DFT results

[AM05] BiScSeTe2, atomically thin sheet, uniaxially strained by +4.8% along a shortest lattice vector, transverse dimensions unchanged: ionization energy = 5.56 eV
[DFT-PBE] In4Al4P4Sb3As (R3m), -1% isotropic strain within the (0001) plane: lowest optical phonon frequency at Γ (imaginary shown as negative) = 44.87 1/cm
[PW91] SnW2O8 (Cmmm): formation energy per atom = -1.82 eV/atom
[DFT (LDA)] CdZnGe4O10 (Amm2), -0.8% isotropic strain within the (001) plane: theoretical band gap = 1.05 eV
[DFT-PBEsol] zinc blende SnC: polycrystalline shear modulus in the Voigt-Reuss-Hill approximation = 87.51 GPa, Hill Young's modulus E_H = 215.5 GPa, C11 = 209.2 GPa, C12 = 96.06 GPa, C44 = 117.2 GPa
[DFT-r2SCAN] LaLuY2O6 (Pm), under uniaxial strain of -3% in the [010] direction, other dimensions fixed: E(ε) − E(0) = 10.76 meV per atom, tension-positive uniaxial stress = -7.832 GPa
[DFT-PBE] SnBi2Se2S (Imm2), uniaxially strained by +0.5% along [010]: longest Sn bond length in the first coordination shell = 3.112 Å, mean ε_trans = -0.094 %
[optB86b-vdW] WMoS2Se2 (P-6m2): lowest optical phonon frequency at Γ (imaginary shown as negative) = 27.01 1/cm
[DFT-PBE] ZrTa2 (Fmmm): atomic volume = 19.6 Å^3/atom
[r2SCAN+rVV10] CoAgCu2 (P4/mmm), P = 5 GPa: near-Fermi-level density of states (DOS, window half-width ≈ 0.2 eV) = 0.424 states/eV per atom, avg. Fermi velocity v_F = 4.777 10⁵ m/s, spin polarisation in the vicinity of the Fermi level = -46.38 %, max. atomic spin moment m_s = 1.885 μ_B
[DFT (LDA)] NiSi2 (Fm-3m), +3.6% shear strain between [001] and [110]: near-Fermi-level density of states (DOS, window half-width ≈ 0.2 eV) = 0.299 states/eV per atom, avg. Fermi velocity v_F = 6.483 10⁵ m/s
[DFT-PBEsol] CuAu-ordered InGaSb2: crystallographic density D_x = 5.631 g cm⁻³, average nearest-neighbor distance = 2.707 Å, a = 4.464 Å, unit cell dimension c = 6.335 Å, avg. NN distance at the Sb site (4 neighbors) = 2.738 Å